DFT results

Within ωB97X-D3(BJ), the oxidative addition reaction Rh(CH2CHCH2)(CO)2 + PH3 → RhH(CH2CHCH2)(PH2)(CO)2 in the gas phase is found to have a ΔS‡ at 298 K and 1 bar, singlet, vs. separated reactants of -150.4 J/(mol K) and a ZPVE correction to ΔH‡ (singlet path, separated-reactant reference) of 4.4 kJ mol⁻¹. Within ωB97X-D3(BJ), the gas-phase reaction Ru(EtCp)(dmpd) + Si(NH2)4 → Ru(EtCp)(NH2) + Si(NH2)3(CH(C(CH2)(CH3))2) (second reactant: a molecular model of an amino group; surface modeled: silicon nitride; dmpd: 2,4-dimethylpentadienyl) (remark: another of the model's groups binds in the highest saddle, which may lie too low) is found to have a molar entropy of the transition structure for elementary step 1 of 2 on the singlet PES relative to the separated reactants (298 K, 1 bar) of -197.1 J/(mol K) and a ZPE(TS) − ΣZPE(separated reactants) for step 1 of 2 on the singlet path of 7.0 kJ mol⁻¹.